DFT results

- c-BAs, barium substituting for boron: DD-RSH-CAM (remark: this method missed its lab check on levels) zero phonon line (hole capture at charge -1) 0.95 eV, relaxation energy (hole capture at charge -1) 0.17 eV, mean phonon energy (hole capture at charge -1) 38 meV, lower bound on the Huang Rhys factor (hole capture at charge -1) 4.5, classical barrier to nonradiative capture (hole capture at charge -1) 0.89 eV, emission peak if radiative (hole capture at charge -1) 0.78 eV
- ordered Mg₀.₅Zn₀.₅Se (#115), chromium substituting for zinc, an ordered alloy: r²SCAN+rVV10 with HSE06 band edges (remark: this method missed its lab check on levels) zero phonon line (electron capture at charge +1) 1.86 eV, relaxation energy (electron capture at charge +1) 0.33 eV, mean phonon energy (electron capture at charge +1) 31 meV, lower bound on the Huang Rhys factor (electron capture at charge +1) 10.6, classical barrier to nonradiative capture (electron capture at charge +1) 1.80 eV, emission width at 300 K (electron capture at charge +1) 0.32 eV
- ferroelectric LiNbO3 (R3c), Ir on Nb's site: r²SCAN with HSE06 band edges zero phonon line (electron capture at charge +1) 2.56 eV, relaxation energy (electron capture at charge +1) 0.75 eV, mean phonon energy (electron capture at charge +1) 80 meV, lower bound on the Huang Rhys factor (electron capture at charge +1) 9.5, classical barrier to nonradiative capture (electron capture at charge +1) 1.08 eV, emission width at 300 K (electron capture at charge +1) 0.60 eV
- Si2CN4 (Aea2), La on Si's site: r²SCAN with HSE06 band edges + a polaron self-interaction correction (remark: the carriers may be the host's own; this method missed its lab check on levels) zero phonon line (electron capture at charge 0) 4.12 eV, relaxation energy (electron capture at charge 0) 1.04 eV, mean phonon energy (electron capture at charge 0) 84 meV, classical barrier to nonradiative capture (electron capture at charge 0) 2.30 eV, emission width at 300 K (electron capture at charge 0) 0.72 eV
- sphalerite (ZnS), indium substituting for zinc: DD-RSH-CAM (remark: a lower state may be missing; a charge may not be stable; this method missed its lab check on levels) zero phonon line (hole capture at charge 0) 3.70 eV, relaxation energy (hole capture at charge 0) 0.94 eV, mean phonon energy (hole capture at charge 0) 31 meV, lower bound on the Huang Rhys factor (hole capture at charge 0) 30.6, classical barrier to nonradiative capture (hole capture at charge 0) 2.02 eV, emission peak if radiative (hole capture at charge 0) 2.76 eV
- ordered Mg₀.₂₅Zn₀.₇₅Se (#215), sodium substituting for magnesium, an ordered alloy: hybrid DFT (HSE06) (remark: not converged with the cell's size; a lower state may be missing; a charge may not be stable; not checked against measurements) zero phonon line (electron capture at charge 0) 2.38 eV, relaxation energy (electron capture at charge 0) 0.41 eV, mean phonon energy (electron capture at charge 0) 21 meV, lower bound on the Huang Rhys factor (electron capture at charge 0) 19.4, classical barrier to nonradiative capture (electron capture at charge 0) 2.33 eV, emission peak if radiative (electron capture at charge 0) 1.96 eV
- Zn₂SnO₄ (#91), platinum substituting for tin: r²SCAN with HSE06 band edges (remark: the carriers may be the host's own; a charge may not be stable) zero phonon line (electron capture at charge +1) 2.19 eV, relaxation energy (electron capture at charge +1) 0.47 eV, mean phonon energy (electron capture at charge +1) 63 meV, lower bound on the Huang Rhys factor (electron capture at charge +1) 7.5, classical barrier to nonradiative capture (electron capture at charge +1) 1.57 eV, emission width at 300 K (electron capture at charge +1) 0.44 eV
- bixbyite Dy₂O₃, cerium substituting for dysprosium, on the 8a site with 6 O neighbours at a mean 2.28 Å: hybrid DFT (HSE06) (remark: not checked against measurements) zero phonon line (hole capture at charge 0) 3.19 eV, relaxation energy (hole capture at charge 0) 1.20 eV, mean phonon energy (hole capture at charge 0) 65 meV, lower bound on the Huang Rhys factor (hole capture at charge 0) 18.4, classical barrier to nonradiative capture (hole capture at charge 0) 0.83 eV, emission peak if radiative (hole capture at charge 0) 1.99 eV
- CuAu-ordered Ga₀.₅Al₀.₅As, rhodium substituting for aluminum, an ordered alloy: DD-RSH-CAM zero phonon line (electron capture at charge 0) 1.23 eV, relaxation energy (electron capture at charge 0) 0.17 eV, mean phonon energy (electron capture at charge 0) 30 meV, lower bound on the Huang Rhys factor (electron capture at charge 0) 5.8, classical barrier to nonradiative capture (electron capture at charge 0) 1.61 eV, emission peak if radiative (electron capture at charge 0) 1.06 eV
- ordered Sc₀.₁₂₅Al₀.₈₇₅N (#8), gadolinium substituting for scandium, an ordered alloy: hybrid DFT (HSE06) zero phonon line (electron capture at charge +1) 4.76 eV, relaxation energy (electron capture at charge +1) 0.78 eV, mean phonon energy (electron capture at charge +1) 71 meV, lower bound on the Huang Rhys factor (electron capture at charge +1) 11.0, classical barrier to nonradiative capture (electron capture at charge +1) 5.13 eV, emission peak if radiative (electron capture at charge +1) 3.99 eV
- Al7BN8 (Cm), Pd on B's site, an ordered alloy: DD-RSH-CAM zero phonon line (hole capture at charge -2) 3.35 eV, relaxation energy (hole capture at charge -2) 0.72 eV, mean phonon energy (hole capture at charge -2) 72 meV, lower bound on the Huang Rhys factor (hole capture at charge -2) 10.0, classical barrier to nonradiative capture (hole capture at charge -2) 2.37 eV, emission peak if radiative (hole capture at charge -2) 2.62 eV
- 2H-MoSe₂ (#194), titanium interstitial: r²SCAN+rVV10 with HSE06 band edges (remark: a lower state may be missing) zero phonon line (hole capture at charge +1) 0.94 eV, relaxation energy (hole capture at charge +1) 0.07 eV, emission width at 300 K (hole capture at charge +1) 0.14 eV